Calculated properties

PW6B95-D3(BJ)//ωB97X-D3(BJ) run on gas-phase silylation Ir(acac)(CO)2 + SiH2Cl2 → Ir(SiHCl2)(CO)2 + Hacac, Hacac: acetylacetone (enol), acac: acetylacetonate (remark: not checked against measurements) finished: enthalpy of the singlet transition state for step 2 of 2 relative to the separated reactants at 298 K = 94.9 kJ mol⁻¹
RPBE run on Al at the coincidence interface of Ir(111) with Ti-terminated TiN(111), one solute atom per 1.02 nm², matched at 16:13 surface cells, rotated by 13.9°, TiN strained by 0.8% and 0.8% (remark: the same calculation in r2SCAN missed its lab check; an idealized interface, with no sites tried inside the TiN; the conductor would break within itself first) finished: Rice-Wang ΔW_sep per solute, solute retained on the cleaved Ir surface (< 0 embrittling) = -0.40 eV